Within r2SCAN, Ca2Bi2O2Se3 (#12) is found to have a V_zz(Ca) of 3.29 ×10²¹ V/m², an EFG asymmetry parameter η at the Ca site of 0.67, a Ca NQCC (absolute value) of 3.24 MHz, a frequency of the uppermost Ca NQR line of 0.662 MHz, a V_zz(Bi) of -21.9 ×10²¹ V/m² and an EFG asymmetry parameter η at the Bi site of 0.29.

Within r2SCAN, YMg3Ru (P21/m) is found to have a V_zz(Y) of 7.93 ×10²¹ V/m², an EFG asymmetry parameter η at the Y site of 0.52, a V_zz(Ru) of 11.5 ×10²¹ V/m², an EFG asymmetry parameter η at the Ru site of 0.30, a Ru NQCC (absolute value) of 128 MHz and a frequency of the uppermost Ru NQR line of 37.6 MHz.

Within r²SCAN+U, FeNbMoO6 (P42nm) is found to have a V_zz(Fe) of 14.5 ×10²¹ V/m², an EFG asymmetry parameter η at the Fe site of 0.31, a V_zz(Nb) of -11.3 ×10²¹ V/m², an EFG asymmetry parameter η at the Nb site of 0.58, a Nb NQCC (absolute value) of 87.4 MHz and a frequency of the uppermost Nb NQR line of 14.2 MHz.

MgAg2Al (P4/mmm) was studied in r2SCAN, where its V_zz(Al) equals 1.17 ×10²¹ V/m², its EFG asymmetry parameter η at the Al site equals 0.00, its Al NQCC (absolute value) equals 4.15 MHz and its frequency of the uppermost Al NQR line equals 1.25 MHz.

CsRbAs2P (Fmmm) was studied in r²SCAN+rVV10, where its V_zz(P) equals -7.15 ×10²¹ V/m² and its EFG asymmetry parameter η at the P site equals 0.88.

Within r²SCAN+U, Sr(VO)2(PO4)2 (#43) is found to have a V_zz(Sr) of 6.31 ×10²¹ V/m², an EFG asymmetry parameter η at the Sr site of 0.69, a Sr NQCC (absolute value) of 46.6 MHz, a frequency of the uppermost Sr NQR line of 7.45 MHz, a V_zz(V) of 2.38 ×10²¹ V/m² and an EFG asymmetry parameter η at the V site of 0.36.

Within r²SCAN+rVV10, francium lithium telluride (FrLiTe) (#129) is found to have a V_zz(Fr) of 0.115 ×10²¹ V/m², an EFG asymmetry parameter η at the Fr site of 0.00, a V_zz(Li) of 0.069 ×10²¹ V/m², an EFG asymmetry parameter η at the Li site of 0.00, a Li NQCC (absolute value) of 0.067 MHz and a frequency of the uppermost Li NQR line of 0.034 MHz.

Within r²SCAN+rVV10, calcium lanthanum telluride (CaLaTe2) (#123) is found to have a V_zz(Ca) of 0.14 ×10²¹ V/m², an EFG asymmetry parameter η at the Ca site of 0.00, a Ca NQCC (absolute value) of 0.134 MHz, a frequency of the uppermost Ca NQR line of 0.029 MHz, a V_zz(La) of 1.31 ×10²¹ V/m² and an EFG asymmetry parameter η at the La site of 0.00.

Within r2SCAN, Y6CoIn2 intermetallic (#44) is found to have a V_zz(In) of 14.2 ×10²¹ V/m², an EFG asymmetry parameter η at the In site of 0.04, an In NQCC (absolute value) of 265 MHz and a frequency of the uppermost In NQR line of 44.2 MHz.

Within r2SCAN, MgPd2Ag2 intermetallic (#12) is found to have a V_zz(Mg) of 0.69 ×10²¹ V/m², an EFG asymmetry parameter η at the Mg site of 0.06, a Mg NQCC (absolute value) of 3.30 MHz, a frequency of the uppermost Mg NQR line of 0.989 MHz, a V_zz(Pd) of -2.87 ×10²¹ V/m² and an EFG asymmetry parameter η at the Pd site of 0.97.

CuAgAl intermetallic (#107) was studied in r2SCAN, where its V_zz(Al) equals -0.18 ×10²¹ V/m², its EFG asymmetry parameter η at the Al site equals 0.00, its Al NQCC (absolute value) equals 0.624 MHz and its frequency of the uppermost Al NQR line equals 0.187 MHz.

Within r²SCAN+rVV10, C11H7Cl3N2O (#2) is found to have a V_zz(O) of -14.5 ×10²¹ V/m², an EFG asymmetry parameter η at the O site of 0.21, an O NQCC (absolute value) of 8.95 MHz and a frequency of the uppermost O NQR line of 2.66 MHz.

Within r2SCAN, potassium iridium oxide (K2Ir3O9) (#197) is found to have a V_zz(K) of 3.58 ×10²¹ V/m², an EFG asymmetry parameter η at the K site of 0.00, a K NQCC (absolute value) of 5.21 MHz and a frequency of the uppermost K NQR line of 2.61 MHz.

BaSrAgZn (Amm2) was studied in r2SCAN, where its V_zz(Ba) equals -2.11 ×10²¹ V/m², its EFG asymmetry parameter η at the Ba site equals 0.17, its Ba NQCC (absolute value) equals 12.1 MHz, its frequency of the uppermost Ba NQR line equals 6.06 MHz, its V_zz(Sr) equals 2.16 ×10²¹ V/m² and its EFG asymmetry parameter η at the Sr site equals 0.81.

KFe3(SeO4)2(OH)6 (#166) was studied in r²SCAN+U, where its V_zz(K) equals -0.53 ×10²¹ V/m², its EFG asymmetry parameter η at the K site equals 0.04, its K NQCC (absolute value) equals 0.779 MHz, its frequency of the uppermost K NQR line equals 0.390 MHz, its V_zz(Fe) equals 6.26 ×10²¹ V/m² and its EFG asymmetry parameter η at the Fe site equals 0.24.

Zn(H2PO2)2 (#51) was studied in r²SCAN+rVV10, where its V_zz(Zn) equals -5.46 ×10²¹ V/m², its EFG asymmetry parameter η at the Zn site equals 0.18, its Zn NQCC (absolute value) equals 16.1 MHz and its frequency of the uppermost Zn NQR line equals 4.80 MHz.

Within r2SCAN, GdCu2ScO2Se2 (#99) is found to have a V_zz(O) of -2.04 ×10²¹ V/m², an EFG asymmetry parameter η at the O site of 0.44, an O NQCC (absolute value) of 1.26 MHz and a frequency of the uppermost O NQR line of 0.366 MHz.

Within r²SCAN+rVV10, C26H22Cl2IrN6 (#2) is found to have a V_zz(Cl) of 22.9 ×10²¹ V/m², an EFG asymmetry parameter η at the Cl site of 0.11, a Cl NQCC (absolute value) of 45.2 MHz and a frequency of the uppermost Cl NQR line of 22.7 MHz.

Y3RhIrPtZn3 (#174) was studied in r2SCAN, where its V_zz(Y) equals 3.02 ×10²¹ V/m², its EFG asymmetry parameter η at the Y site equals 0.73, its V_zz(Rh) equals -1.10 ×10²¹ V/m², its EFG asymmetry parameter η at the Rh site equals 0.00, its V_zz(Zn) equals -2.22 ×10²¹ V/m² and its EFG asymmetry parameter η at the Zn site equals 0.58.

RuIr3 intermetallic (#221) was studied in r2SCAN, where its V_zz(Ru) equals 0.00 ×10²¹ V/m².

Fe2Ni9Al intermetallic (#123) was studied in r2SCAN, where its V_zz(Fe) equals 0.34 ×10²¹ V/m², its EFG asymmetry parameter η at the Fe site equals 0.00, its V_zz(Al) equals -0.05 ×10²¹ V/m², its EFG asymmetry parameter η at the Al site equals 0.00, its Al NQCC (absolute value) equals 0.186 MHz and its frequency of the uppermost Al NQR line equals 0.056 MHz.

alpha-NaFeO2-type SrHfN2 was studied in r2SCAN, where its V_zz(Sr) equals -11.9 ×10²¹ V/m², its EFG asymmetry parameter η at the Sr site equals 0.00, its Sr NQCC (absolute value) equals 88.0 MHz, its frequency of the uppermost Sr NQR line equals 14.7 MHz, its V_zz(Hf) equals 9.71 ×10²¹ V/m² and its EFG asymmetry parameter η at the Hf site equals 0.00.

Within r²SCAN+rVV10, AlSb2Te2BrCl4 (#15) is found to have a V_zz(Al) of -0.88 ×10²¹ V/m², an EFG asymmetry parameter η at the Al site of 0.49, an Al NQCC (absolute value) of 3.11 MHz and a frequency of the uppermost Al NQR line of 0.894 MHz.

ZrTiPdAg intermetallic (#99) was studied in r2SCAN, where its V_zz(Zr) equals 2.26 ×10²¹ V/m², its EFG asymmetry parameter η at the Zr site equals 0.00, its Zr NQCC (absolute value) equals 9.62 MHz, its frequency of the uppermost Zr NQR line equals 2.88 MHz, its V_zz(Ti) equals 1.58 ×10²¹ V/m² and its EFG asymmetry parameter η at the Ti site equals 0.00.

ScZrZn2 (Cmcm) was studied in r2SCAN, where its V_zz(Sc) equals 0.95 ×10²¹ V/m², its EFG asymmetry parameter η at the Sc site equals 0.70, its Sc NQCC (absolute value) equals 5.05 MHz, its frequency of the uppermost Sc NQR line equals 1.03 MHz, its V_zz(Zr) equals -2.18 ×10²¹ V/m² and its EFG asymmetry parameter η at the Zr site equals 0.02.

rubidium copper hafnium selenide (RbCuHfSe3) (#11) was studied in r²SCAN+rVV10, where its V_zz(Rb) equals -3.38 ×10²¹ V/m², its EFG asymmetry parameter η at the Rb site equals 0.44, its Rb NQCC (absolute value) equals 10.9 MHz, its frequency of the uppermost Rb NQR line equals 5.64 MHz, its V_zz(Cu) equals 2.12 ×10²¹ V/m² and its EFG asymmetry parameter η at the Cu site equals 0.07.

Within r2SCAN, EuSeO4 (#63) is found to have a V_zz(Eu) of -20.5 ×10²¹ V/m², an EFG asymmetry parameter η at the Eu site of 0.04, a Eu NQCC (absolute value) of 449 MHz, a frequency of the uppermost Eu NQR line of 135 MHz, a V_zz(Se) of -1.52 ×10²¹ V/m² and an EFG asymmetry parameter η at the Se site of 0.28.

CuCd(AsO4)(OH) (#62) was studied in r²SCAN+U, where its V_zz(Cu) equals -16.4 ×10²¹ V/m², its EFG asymmetry parameter η at the Cu site equals 1, its Cu NQCC (absolute value) equals 87.1 MHz, its frequency of the uppermost Cu NQR line equals 50.3 MHz, its V_zz(Cd) equals -11.6 ×10²¹ V/m² and its EFG asymmetry parameter η at the Cd site equals 0.69.

Ba4Ag2Au5 intermetallic (#10) was studied in r2SCAN, where its V_zz(Ag) equals 9.80 ×10²¹ V/m² and its EFG asymmetry parameter η at the Ag site equals 0.12.

HoIr2 intermetallic (#227) was studied in r2SCAN, where its V_zz(Ho) equals 0.00 ×10²¹ V/m².

AgAu4Zn2 intermetallic (#139) was studied in r2SCAN, where its V_zz(Ag) equals -6.19 ×10²¹ V/m², its EFG asymmetry parameter η at the Ag site equals 0.00, its V_zz(Zn) equals 4.06 ×10²¹ V/m², its EFG asymmetry parameter η at the Zn site equals 0.17, its Zn NQCC (absolute value) equals 12.0 MHz and its frequency of the uppermost Zn NQR line equals 3.57 MHz.

barium silver bromide (BaAg2Br4) (#122) was studied in r²SCAN+rVV10, where its V_zz(Br) equals -11.9 ×10²¹ V/m², its EFG asymmetry parameter η at the Br site equals 0.91, its Br NQCC (absolute value) equals 88.7 MHz and its frequency of the uppermost Br NQR line equals 50.1 MHz.